At the r2SCAN level, Hf4WZn3 [P4/mmm] (remark: metallic, and in good metals electrons carry most of the heat) shows a ratio of bulk to shear moduli (K/G) of 2.09, a longitudinal sound velocity of 4.16 km s⁻¹, a transverse acoustic velocity of 2.25 km s⁻¹, a Debye velocity of 2.51 km s⁻¹, a characteristic Debye temperature Θ of 285 K and a minimal lattice thermal conductivity (k_min) of 0.70 W/(m·K).